- amorphous InGaZnO₄ (a-InGaZnO₄), O atom (bonded to 2 In and 1 Ga; 2.87 Å from the defect) at an O vacancy holding one H (charge -1; as H on metal; the missing O was bonded to 3 In and 1 Zn; nearest metals Zn at 1.6 Å, In at 1.9 Å, In at 2.4 Å, In at 2.4 Å and Ga at 3.5 Å): LAK on r2SCAN geometries (remark: such values missed their lab check; a learned potential made the glass; metals trap two of the electrons, and in HSE06 such forms are almost never as stable as charge +1) quadrupole coupling C_Q of ¹⁷O 4.80 MHz
- wurtzite-type ZnO, single-domain (0001) epitaxial film, +1% in-plane biaxial strain: DFT-r2SCAN (remark: not checked against measurements; may be wrong, to judge by measurements) piezoelectric constant d33,f of a clamped film (along its normal) 6.98 pm/V
- decomposition CH₂* → CH* + H* over MnP-structured RhSi (011), Si termination, axes b < a < c: rev-vdW-DF2 C-H distance in the transition state (breaking bond) 1.74 Å, magnitude of the transition state's imaginary frequency (rigid slab) 769 cm-1, net Bader charge on the adsorbate in the transition state -0.93 e, zero-point correction to the forward barrier -0.15 eV
- monoclinic HfO2 (space group P21/c), vanadium (V, which isn't a vacancy) on Hf's site, net spin 1 μB at charge 0 and 2 μB at charge -1: DFT-HSE06 (remark: the host also self-traps holes; such values missed their lab check) emission width at 0 K (hole capture at charge -1) 0.52 eV
- C (space group Fd-3m), Nb on C's site: DD-RSH-CAM zero phonon line (electron capture at charge +1) 2.93 eV, relaxation energy (electron capture at charge +1) 0.69 eV, mean phonon energy (electron capture at charge +1) 54 meV, classical barrier to nonradiative capture (electron capture at charge +1) 1.81 eV, emission peak if radiative (electron capture at charge +1) 2.24 eV, emission width at 300 K (electron capture at charge +1) 0.51 eV
- cubic AlSb (space group F4̄3m), Cuᵢ defect: r2SCAN+rVV10 (remark: a lower state may be missing) unpaired electrons (charge +1) 0.0, unpaired electrons (charge 0) 1
- thermal atomic layer deposition of TiSi₂ from Ti(C₆H₆)₂ and then SiH₄ on the silicon-terminated C54-TiSi₂(111) surface, doses: 10 Pa for 2 s then 100 Pa for 10 s, with 5 s purges: a mean-field microkinetic model on r2SCAN+rVV10//rev-vdW-DF2 (worse than guessing on published processes) (remark: this model missed its lab check; the model has no sink for the precursor's carbon, so any that stays limits growth; saturation is unsure, as dense layers rebuild the surface; no growth of TiSi2, with solid SiC favoured; that may be false, as this functional puts deposition too far uphill; not yet steady) net Si growth per cycle (200 °C) 0.023 atoms/nm², net Ti growth per cycle (200 °C) 0.012 atoms/nm²
- gas-phase dissociative ionization e⁻ + SnH2(py) → SnH(py)⁺ + H + 2 e⁻, py: pyridine: CCSD(T)//ωB97X-D3(BJ) (remark: not checked against measurements) thermochemical threshold energy at 0 K 8.40 eV
- complexation equilibrium [Ba(H₂O)₉]²⁺(aq) + C₆H₅O₇³⁻(aq) ⇌ [Ba(C₆H₅O₇)(H₂O)₅]⁻(aq) + 4 H₂O, ligand, in any protonation state: citrate: ωB97M-V/C-PCM//B3LYP-D4 with no outer waters (remark: the same calculation in ωB97M-V/SMD missed its lab check) log10 of the binding constant at 25 °C 16.1
- monoclinic YAl₃N₄ (space group Cm), Mg_Y defect, ordered alloy: DFT-HSE06 (remark: a charge may not be stable; not checked against measurements) emission width at 300 K (electron capture at charge 0) 0.60 eV
- 4H-SiC, Geᵢ defect, lowest-energy state along the hop path: DFT-HSE06 (remark: a rival form or path lies close; not checked against measurements) lowest principal value of the elastic dipole (positive if it expands the crystal) (charge +2, Fermi level at the valence band top) 19.9 eV, middle principal value of the elastic dipole (positive if it expands the crystal) (charge +2, Fermi level at the valence band top) 20.3 eV, highest principal value of the elastic dipole (positive if it expands the crystal) (charge +2, Fermi level at the valence band top) 22.2 eV
- gas-phase dissociative electron attachment e⁻ + Si(SiMe3)Cl3 → SiCl3⁻ + SiMe3: PBE0-D3(BJ)//ωB97X-D3(BJ) (remark: not checked against measurements) thermochemical threshold energy at 0 K 0.68 eV
- polar orthorhombic (Pca21) Hf0.5Zr0.5O2 with La on 6.25% of the cation sites, Sc on 6.25% of the cation sites and compensating vacancies on 3.12% of the O sites, stress-free, one quasi-random Hf14Zr14La2Sc2O62 cell, single domain, axis 1 the long one and 3 along the polarization as counted from fluorite: DFT-r2SCAN (remark: not checked against measurements; the polar phase is strongly distorted) piezoelectric constant e33 -0.56 C/m², piezoelectric constant e31 -0.08 C/m², piezoelectric constant e32 -0.95 C/m², piezoelectric constant e15 0.16 C/m², piezoelectric constant e24 0.78 C/m²
- polar orthorhombic (Pca21) Hf0.5Zr0.5O2 with Co on 3.12% of the cation sites and compensating vacancies on 1.56% of the O sites, stress-free, one quasi-random Zr16Hf15CoO63 cell: DFT-HSE06 (remark: not checked against measurements) computed band gap (counting any defect levels) 4.5 eV
- Cl atom loss from gaseous SiCl₂(NiPr₂) to form SiCl(NiPr₂): PBE0-D3(BJ)//ωB97X-D3(BJ) (remark: not checked against measurements) bond dissociation energy at 0 K 2.87 eV
- gas-phase reaction SnMeF3 → SnMeF2 + F: ωB97M-V//PBE0-D3(BJ) bond dissociation enthalpy at 298 K 475.8 kJ/mol, Gibbs energy of reaction at 298 K and 1 bar 432 kJ/mol, Gibbs energy of reaction at 500 K and 1 bar 401 kJ/mol, Gibbs energy of reaction at 700 K and 1 bar 371 kJ/mol
- orthorhombic Ta₃N₅ (space group Cmcm), B_N defect, at the 4c position, 4 × Ta at ⟨d⟩ = 2.14 Å: DFT-HSE06 (remark: an unsure finite-size correction) emission width at 300 K (hole capture at charge +5) 0.53 eV
- AlMe3 adsorbed on TiN(111), with a full layer of O in the places of the next N, and H on one O in three, undissociated, 1.08 molecules/nm²: rev-vdW-DF2 (remark: not checked against measurements; an idealized termination; counts from the monomer, though the vapour can be largely dimers) adsorption energy (negative if bound) -1.46 eV
- amorphous In-Zn oxide (In:Zn = 1:2), O atom (neighbours Zn at 1.98 Å (which has 4 O), Zn at 2.02 Å (4 O), Zn at 2.12 Å (4 O), In at 2.15 Å (5 O); 2.67 Å from the defect) at an O vacancy holding two H (charge +1; as two H on metals; the missing O was bonded to 1 In and 3 Zn; nearest metals Zn at 1.7 Å, In at 1.9 Å, Zn at 2.2 Å, Zn at 2.7 Å and In at 3.2 Å): DFT-r2SCAN (remark: a learned potential made the glass; this form is never the stable one in HSE06) isotropic ¹⁷O hyperfine coupling -11.7 MHz, principal ¹⁷O hyperfine value (smallest in size) -0.7 MHz, principal ¹⁷O hyperfine value (middle in size) -0.9 MHz, principal ¹⁷O hyperfine value (largest in size) -33.5 MHz
- hydrogenated amorphous silicon carbon nitride (SiCN:H) with 39 at.% H (model composition Si₃₆N₂₂C₂₈H₅₄), one CO molecule, in the limiting constriction of one cell, whose centre lies 2.1 Å from the nearest atom of the undistorted network, shortest contact 2.32 Å for O···H: r2SCAN+rVV10 (remark: not checked against measurements; the glass is a bond-switching model; for the intact gas, which may also react with the glass) barrier to permeation (highest point of the easiest path through the glass, relative to the free gas) 0.06 eV, barrier to diffusion (highest point of the easiest path through the glass, relative to the lowest site) 0.34 eV, zero-point correction to the barrier to permeation 0.03 eV
- single Al adatom at a B-type step on Al(111) with 50% In in the edge row, at every other site: transition-state theory on PBEsol with r2SCAN+rVV10's prefactor (remark: the same calculation in r2SCAN+rVV10 missed its lab check on barriers; the adatom is metastable, as it's lower once it enters or rearranges the surface; the added element's arrangement is assumed; the prefactor is assumed, and may be tenfold off) rate per path of descending the step by exchange (25 °C) 4.9e+10 s⁻¹, rate per path of descending the step by exchange (100 °C) 1.1e+11 s⁻¹
- SiHSiH adsorbed on Mo(321): r2SCAN+rVV10//rev-vdW-DF2 (remark: the same calculation in rev-vdW-DF2 missed its lab check) formation energy (against SiH4(g) and H2(g)) -3.82 eV
- amorphous multicomponent oxide with In, Ga and Zn cations in a mole ratio of 3:1:1, O atom (bonded to 3 In and 1 Zn; 2.72 Å from the defect) at an O vacancy holding one H (charge +1; as H on metal; the missing O was bonded to 3 In and 1 Ga; nearest metals Ga at 1.7 Å, In at 2.3 Å, In at 2.6 Å, In at 2.7 Å and In at 3.3 Å): HSE06 on r2SCAN geometries (remark: such values missed their lab check; a learned potential made the glass) quadrupole coupling C_Q of ¹⁷O -3.80 MHz
- polar orthorhombic (Pca21) Hf0.5Zr0.5O2 with Ga on 12.5% of the cation sites and compensating vacancies on 3.12% of the O sites, stress-free, one quasi-random Hf14Zr14Ga4O62 cell, single domain, axis 1 the long one and 3 along the polarization as counted from fluorite: DFT-r2SCAN (remark: not checked against measurements; the polar phase is strongly distorted) elastic constant C11 297 GPa, elastic constant C22 361 GPa, elastic constant C33 365 GPa, elastic constant C23 124 GPa, elastic constant C13 86 GPa, elastic constant C12 115 GPa